First-principles data

C20H15FN2O2 (P-1) / r2SCAN+rVV10 / splitting of the top two valence bands: 0.01 eV
Sr2CoSbO6 (C2/m) / r2SCAN+U shifted to the HSE06 gap / long-wavelength limit of the optical refractive index n∞: 2.10 / ε∞: 4.42 / n(589 nm): 2.22 / optical anisotropy Δn in the long-wavelength limit: 0.195 / Δn at 589 nm: 0.273 / Vd: 10